First-principles data

the reaction 1/2 NiSi(s) + SiH2I2(g) → 1/2 NiSi2(s) + 1/2 SiI4(g) + H2(g) by r²SCAN+rVV10//rev-vdW-DF2 (remark: not checked against measurements) → E_elec(products) − E_elec(reactants) -0.12 eV, ΔG_rxn (200 °C, each gas at 1 bar) -0.30 eV, ΔG_rxn (300 °C, each gas at 1 bar) -0.33 eV, ΔG_rxn (400 °C, each gas at 1 bar) -0.36 eV
reaction Ru(cymene)(chd)(g) + 21 H2(g) → Ru(s) + 16 CH4(g), chd: 1,3-cyclohexadiene, cymene: p-cymene by r²SCAN+rVV10//rev-vdW-DF2 (remark: this method missed its lab check, putting depositions too far uphill) → E_elec(products) − E_elec(reactants) -17.87 eV, ΔG_rxn (200 °C, each gas at 1 bar) -12.59 eV, ΔG_rxn (300 °C, each gas at 1 bar) -12.11 eV, ΔG_rxn (400 °C, each gas at 1 bar) -11.56 eV